Computed values

Task: estimate the r²SCAN result for the (110) CrH2 surface (No. 139) (terminated by a half layer of H, with Cr beneath).
Answer: local moment on the chromium atoms nearest the surface 2.52 Bohr magnetons